First-principles data

| compound | space group | method | net moment [μB per atom] |
|---|---|---|---|
| Ti6CN3 | P21/m, no. 11 | r2SCAN meta-GGA | 0.00 |